First-principles data

| formula | space group | system | theory | result |
|---|---|---|---|---|
| PbSnTe$_2$ | P4/mmm | - | DFT-HSE06 | calculated VBM–CBM gap 0.35 eV |
| L21 Ni$_2$VGa(211) slab | - | without spin polarization | DFT-r2SCAN | work function Φ 4.44 eV |
| Co$_7$Si$_{16}$Bi | Fm$\bar{3}$m | - | DFT-r2SCAN | formation energy from the elements -0.17 eV atom⁻¹ |
| Nb$_2$PdTe$_6$ | C2/m | - | vdW-DF-cx | ρ$_{calc}$ 7.68 g cm⁻³; energy above the lowest-energy combination of other phases 32 meV per atom; Fermi-level density of states 0.43 per eV per atom |